DFT results

According to r2SCAN ΔSCF on r2SCAN+rVV10 geometries, a Zr atom (in C8H25N4Zr; bonded to 4 N, and to O of the surface) of reacted Zr(NMe2)4 (turned into C8H25N4Zr (with H from the slab, on O)) on Si(100)-(2×1), with one OH and one H on each dimer, and every OH on the same side of the row (coverage 0.85 per nm²) (remark: not checked against measurements; other products may be lower; less sure, as electrons probably drifted into a level that the hole pulls down; less sure for a transition metal in a compound) has a core-level Zr 3d5/2 binding-energy shift (relative to Zr bonded to 4 N in gaseous Zr(NMe2)4) of -0.12 eV and a final-state (screening) part of the Zr 3d5/2 shift (relative to Zr bonded to 4 N in gaseous Zr(NMe2)4) of -1.05 eV.
According to HSE06 on r2SCAN geometries, an O atom (bonded to 2 In, 1 Ga and 1 Zn; 2.74 Å from the defect) at interstitial H (charge -1; as H on metal; nearest metals In at 1.9 Å, In at 1.9 Å, Ga at 2.8 Å, Ga at 2.8 Å and Zn at 3.2 Å) in InGaZnO4 in the amorphous phase (remark: such values missed their lab check; a learned potential made the glass; usually not the lowest form at this charge; includes a lasting rearrangement of the glass) has a ¹⁷O quadrupolar coupling constant C_Q of -2.41 MHz.
According to LAK on r2SCAN geometries, a Zn atom (neighbours O at 1.95, 2.00 and 2.03 Å; nearest metal Zn at 2.76 Å; 1.91 Å from the defect) with the most spin in its sphere at an O vacancy (charge +1; the missing O was bonded to 4 Zn; nearest metals Zn at 1.8 Å, Zn at 1.9 Å, Zn at 2.4 Å, Zn at 3.0 Å and Zn at 3.1 Å) in a-GaZnO (Ga:Zn = 1:5) (remark: not checked against measurements; a learned potential made the glass; the isotropic part lacks core polarization; this form is never the stable one in HSE06) has an A_iso(⁶⁷Zn) of 318 MHz, a smallest-magnitude principal value of the ⁶⁷Zn hyperfine tensor of 306 MHz, a ⁶⁷Zn hyperfine principal value (intermediate in magnitude) of 307 MHz and a largest-magnitude ⁶⁷Zn A-tensor principal component of 340 MHz.
At the DFT (LDA) level, wurtzite AlN with 16.7% Ca and 8.33% V on the cation sublattice (unstressed, one Al36Ca8V4N48 SQS, uniform polarity inversion across the flat-layer hexagonal state) (remark: not checked against measurements) shows a transition-state energy for polarization switching, relative to the initial polar state of 173.7 meV per formula unit, an E_reversed − E_initial (dopants fixed in place) of 18.5 meV per formula unit and a Ps = ΔP/2 along the c axis of 127.1 μC/cm².
According to CCSD(T)//ωB97X-D3(BJ), the gas-phase dissociative ionization e⁻ + TaCl2(OEt) → TaCl2 + OEt⁺ (rearranged) + 2 e⁻ (remark: not checked against measurements; a ground state's spin is unsure) has a thermochemical threshold at 0 K of 11.52 eV.
At the DD-PBE0 level, N on O's site in amorphous In-Zn oxide (In:Zn = 1:3) (at an O site originally bonded to In at 2.08 Å, In at 2.11 Å, Zn at 2.15 Å, In at 2.35 Å) (remark: a learned potential made the glass; not checked against measurements, and a related check on crystals missed; one site in one model) shows a transition level ε(+1/-1) measured down from the CBM of 0.23 eV and a transition level ε(+1/-1) measured from the VBM of 2.61 eV.
According to PBEsol ΔSCF on r2SCAN+rVV10 geometries, a C atom (bonded to 3 H and In; C-In 2.16 Å) of intact adsorbed InMe3 on amorphous SiO2 bearing 4.1 OH groups per square nanometer (adsorbed at a surface density of 0.69 × 10¹⁴ per cm²) (remark: not checked against measurements; one small patch, and a learned potential made the glass; the surface is metastable, as it has a lower form) has a C 1s BE shift relative to C coordinated to 3 H and one In in trimethylindium (TMI) vapor of -0.74 eV.
According to LDA on r2SCAN+rVV10 geometries, Zr in place of Hf at the head-to-tail 90° domain wall on (011) in polar orthorhombic (Pca21) HfO2 (a twin that exchanges b and c, by the operation (a,c,b), charge 0, defect at (0, 0, 0) of the non-polar parent's cell, one defect per 74 Å² of wall, wall moving with oxygen staying in its cation tetrahedron) (remark: not checked against measurements) has an Eb (wall step through the defect, easier direction) of 0.077 eV, an energy barrier for the domain wall to step through the defect in the harder direction of 0.092 eV, an overall migration barrier of the domain wall past the defect in the easier direction of 0.098 eV, a largest overall uphill energy for the domain wall to get past the defect, harder of the two directions of 0.101 eV and a domain-wall motion barrier without the defect, for the same wall area of 0.088 eV.